At the DFT-PBEsol level, chromium at the Σ17 (530)[001] symmetric tilt boundary of bcc Mo (solute coverage of one atom per 0.87 nm²) (remark: only its sign in r2SCAN was checked against measurements) shows a Rice-Wang ΔW_sep per solute, most favorable free-surface site on either side of the fracture (< 0 embrittling) of 0.32 eV.
According to DFT-r2SCAN, an O atom (bonded to 1 In and 3 Zn; 3.34 Å from the defect) at interstitial H (charge -1; as H on metal; nearest metals Zn at 1.7 Å, Zn at 1.7 Å, Zn at 2.5 Å, Zn at 2.7 Å and In at 3.0 Å) in amorphous In-Ga-Zn-O (In:Ga:Zn = 2:1:3) (remark: not checked against measurements; a learned potential made the glass; usually not the lowest form at this charge; includes a lasting rearrangement of the glass; without the cell's charged background, about 0.2 eV higher per unit of positive charge; with the core hole its sign may differ) has an O 1s binding energy shift in the initial-state approximation, relative to the O mean in the pristine film of -0.25 eV and an initial-state O 1s core-level shift (CLS) from the same atom's binding energy in the pristine structure of 0.20 eV.
According to binary-encounter-Bethe (BEB) theory on Hartree-Fock orbitals with an ωB97M-V threshold, gaseous InMe(NHMe) (name: methyl(methylamido)indium) (remark: this method missed its lab check) has a maximum total electron-impact ionization cross section of 12.7 Å².
At the PBE0-D3(BJ)//ωB97X-D3(BJ) level, the gas-phase abstraction TiCpCl3 + SiCl3 → TiCpCl2 + SiCl4 (remark: the same calculation in ωB97M-V missed its lab check on activation energies) shows an enthalpy barrier at 298 K with respect to the free reactants on the doublet potential energy surface of -22.5 kJ/mol.
According to PBEsol on HSE06 geometries, Sc on Hf's site next to a vacancy of O in HfZrO4 [Pc] (polar orthorhombic phase, Hf and Zr in alternate (001) planes, charge +2, spin 1/2, on the O site with 2 Hf and 1 Zr at a mean 2.11 Å, about C1 symmetry, nucleus: O with 1 Hf at 2.06 Å, 1 Sc at 2.10 Å and 1 Zr at 2.20 Å, 2.72 Å from the atom with the most spin) (remark: the sign means little, as η is near 1) has an e²qQ/h for ¹⁷O of 0.79 MHz.
According to DFT-HSE06, Ru replacing Zr in zircon (ZrSiO₄) (Δμi = 0 for all elements, relative to the elemental phases) (remark: a hybrid suits this metal reservoir poorly; not checked against measurements) has an energy of formation for net charge -2 with the electron chemical potential at the VBM of 17.82 eV and an energy of formation for net charge -4 with the electron chemical potential at the VBM of 29.94 eV.
According to DFT-r2SCAN, an In atom (bonded to 6 O at 2.12 to 2.32 Å) in In-Ga-O in the amorphous phase (In:Ga at. ratio 1:1) (quenched structure 8, no defects) (remark: such values missed their lab check, which had only other elements; a learned potential made the glass) has an indium-115 quadrupolar coupling C_Q of 189 MHz and an EFG tensor asymmetry of 0.51.
At the RPBE level, a Ni adatom on Al(100) (remark: the same calculation in r2SCAN+rVV10 missed its lab check on barriers; the adatom is metastable, as it's lower once it enters or rearranges the surface) shows an adatom migration barrier for hopping in the most favourable direction of 0.360 eV.
According to r2SCAN ΔSCF on r2SCAN+rVV10 geometries, an Al atom (bonded to 3 H and N, and to 3 Cu of the surface) of intact adsorbed AlH3(NEtMe2) on bare Cu(111) surface (at a coverage of 1.14/nm²) (remark: its lab check passed, but had no case like this; its calibration, in a metal, may not carry over; at best metastable, as a reacted form is lower) has an Al 2p3/2 core-level binding energy relative to EF (calibrated against one experimental peak) of 73.31 eV.
According to rev-vdW-DF2//r2SCAN+rVV10, the removal of one surface atom as CH(g) on diamond(111) surface, 1 ML H (one per top C atom) (surface unit cell of 0.88 nm²) (remark: not checked against measurements; an upper bound) has an energy of removal at the most favourable site found, using surface ligands where any are needed of 11.51 eV.
At the G0W0@ωB97X-D3(BJ)//ωB97X-D3(BJ) level, gaseous SiMe3(OAc) (name: (acetato)trimethylsilane) shows an EB of occupied level 1 (numbered from the HOMO, degenerate levels grouped) of 10.5 eV, an EB of occupied level 2 (numbered from the HOMO, degenerate levels grouped) of 10.9 eV, an EB of occupied level 3 (numbered from the HOMO, degenerate levels grouped) of 11.1 eV, an EB of occupied level 4 (numbered from the HOMO, degenerate levels grouped) of 11.9 eV, an EB of occupied level 5 (numbered from the HOMO, degenerate levels grouped) of 12.4 eV and an EB of occupied level 6 (numbered from the HOMO, degenerate levels grouped) of 13.7 eV.
According to r2SCAN+rVV10, the band of the C-C stretch of CH3 bonded to C (mixed with the rock of CH3 bonded to C; the lower in wavenumber of 2 such; 2 modes per cell) at the reacting site after the step O-H* + Si(OEt)4 → O-Si(OEt)3* + EtOH on InGaZnO₄ (amorphous, surface OH: 6.9 nm⁻²) (1.2 nm² supercell) (remark: not checked against measurements; one small patch, and a learned potential made the glass; the product may have lower forms) has an IR band intensity per simulation cell (electric field along the surface normal) of 1.5 km/mol.